First-principles data

The etch step (*Si)2(*SiF)SiF + MeOH(g) → (*Si)2(*SiF)Si(OCH3) + HF(g) (MeOH replacing F) on (100) silicon with a 2×1 dimer reconstruction and every dimer atom singly F-terminated (1.18 nm² cell) was studied in r2SCAN+rVV10, where its change in the cell's outward dipole (at the transition state, from the surface before the step) equals 0.69 e Å, its Hirshfeld charge of the reacting Si atom (at the transition state) equals 0.17 e, its Hirshfeld charge of the reacting F atom (at the transition state) equals -0.25 e, its Hirshfeld charge of the reacting O atom (at the transition state) equals -0.10 e, its Hirshfeld charge of the reacting H atom (at the transition state) equals 0.14 e and its change in the cell's outward dipole (after the step, with any gaseous product gone, from the surface before the step) equals 0.33 e Å.

The etch step (*O)2SiF2 + PF5(g) → (*O)SiF3 + *OPF4 (PF5 breaking the Si-O back bond; once the site has reacted with 1 HF) on amorphous SiO2 slab terminated with OH at an areal density of 4.1 nm⁻² (at the Si that starts bonded to F at 1.57, F at 1.58, O at 1.59 and O at 1.61 Å, whose 1.59 Å bond breaks, 1.45 nm² cell) was studied in r2SCAN+rVV10 (remark: one patch of a glass that a learned potential made; one site of one small amorphous model; the surface is metastable, as it has a lower form), where its change in the cell's outward dipole (with the products adsorbed, from the surface before the step) equals -0.14 e Å.

The etch step (*N)2(*NH)SiCl + HF(g) → (*N)2SiClF···*NH2 (HF adding across the Si-N back bond (to *NH)) on NH2/NH-terminated β-Si3N4(0001) (6.0 NH2/nm², 6.0 NH/nm²) (1.50 nm² cell) was studied in r2SCAN+rVV10, where its change in the cell's outward dipole (with the products adsorbed, from the surface before the step) equals -0.12 e Å.

Within r2SCAN+rVV10, the etch step (*Ge)2(*GeH)GeF + H2O(g) → (*Ge)2GeF(OH) + *GeH2 (H2O breaking the Ge-Ge dimer bond) on (100) germanium with a 2×1 dimer reconstruction and every dimer atom singly H-terminated (1.28 nm² cell) is found to have a change in the cell's outward dipole (at the transition state, from the surface before the step) of 0.47 e Å, a Hirshfeld charge of the reacting O atom (at the transition state) of -0.17 e, a Hirshfeld charge of the reacting H atom (at the transition state) of 0.12 e and a change in the cell's outward dipole (with the products adsorbed, from the surface before the step) of 0.19 e Å.